time-dependent r2SCAN gives TcRu₂ (P6₃/mmc) a main peak of electron energy loss by TDDFT of 29.8 eV.

a learned potential, quasi-harmonic to first order, on a structure that the potential relaxed and DFT didn't gives Y₃Zn₆Ga₅ (Immm) a thermal expansion along c at 300 K by a learned potential of 16.4 10⁻⁶/K.

r2SCAN predicts that Cu₂CoRhO₄ (R3̄m) has an electronic permittivity by r2SCAN of 10.56.

PBEsol gives CaPaPt₂P₂ (P3̄m1) a formation energy of -1.17 eV/atom.

r2SCAN predicts that Ba₂ZrTiO₆ (P4mm) (remark: without LO-TO splitting) has a highest zone-center phonon of 756 cm-1.

DD-r2SCANH with spin-orbit coupling predicts that K2HgTiO4 (Amm2) has a calculated band gap of 3.04 eV.

PBEsol+DMFT at 600 K, paramagnetic predicts that CrSeI (Pmmn) (double counting: following, kelvin: 600) has a paramagnet's gap by DMFT of 0.6 eV, a paramagnet's largest lasting local moment along one axis by DMFT of 3.2 μB and a largest instantaneous local moment along one axis by DMFT of 3.44 μB.

r2SCAN+rVV10 predicts that Pb₄Bi₂O₇ (C2/m) has a density of 9.28 g/cm³, an energy above competing phases of 28 meV/atom and a cohesive energy of 4.15 eV/atom.